Computed values

r2SCAN+U run on NbTiSr2O6 (C2/m, monoclinic) finished: resistivity times mean free path along worst axis = 21.2 ×10⁻¹⁶ Ω m², spin polarisation of current = 34 %
DFT-r2SCAN run on Zn3Y2Ba (P4/mmm, tetragonal) finished: resistivity times mean free path along worst axis = 27.6 ×10⁻¹⁶ Ω m²